DFT results

tetragonal Bi2Si2O7 in P-421m (non-spin-polarized) was studied in r2SCAN, where its enthalpy of formation equals -2.13 eV/atom.